Computed values

When the (01-18) surface plane of hafnium zirconium carbide Hf2ZrC2 (space group R-3m) is calculated with r2SCAN, the γ_surf is 1.94 J m⁻².
When the (101) surface plane of intermetallic Nb4Ni5Sn5 (space group I-4) (spin-restricted) is calculated with r2SCAN (remark: may be polar), the γ_surf is 1.95 J m⁻².